First-principles data

BeCd2ZnTe4 in R3m, rhombohedral, +1% (0001) biaxial strain by PET-OMAD-S (machine-learned potential) → strain energy 1.337 meV atom⁻¹, ⟨σ∥⟩ (tension positive) 0.742 GPa
GaAl2As3 in P3m1, trigonal, +2.4% equibiaxial strain in (11-20), other strain components zero by DFT-PBEsol → strain energy 13.50 meV atom⁻¹, ⟨σ∥⟩ (tension positive) 3.768 GPa
LiBiS2 in R-3m, rhombohedral, -1.5% (0001) biaxial strain by DFT (r2SCAN) → strain energy 3.830 meV atom⁻¹, ⟨σ∥⟩ (tension positive) -1.802 GPa
Sc2Se2Te in Immm, orthorhombic, +1.5% equibiaxial strain in (100), other strain components zero by DFT (r2SCAN) → strain energy 4.181 meV atom⁻¹, ⟨σ∥⟩ (tension positive) 1.693 GPa
ZrTi2Ni3Si3 in P3m1, -1.5% biaxial strain in the (0001) plane by DFT (r2SCAN) → strain energy 7.118 meV atom⁻¹, ⟨σ∥⟩ (tension positive) -5.213 GPa
gold(I) sulfide in Pn-3m, cubic, +1.6% axial strain in the [111] direction by DFT-PBEsol → strain energy 0.198 meV atom⁻¹, uniaxial stress σ (positive in tension) 0.162 GPa
B-V2O5 in C2/c, +1.5% biaxial strain in the (010) plane by DFT (r2SCAN) → strain energy 3.837 meV atom⁻¹, ⟨σ∥⟩ (tension positive) 3.951 GPa
tin carbide in P42/mnm, tetragonal, -0.5% axial strain in the [001] direction by DFT-PBEsol → strain energy 0.318 meV atom⁻¹, uniaxial stress σ (positive in tension) -1.222 GPa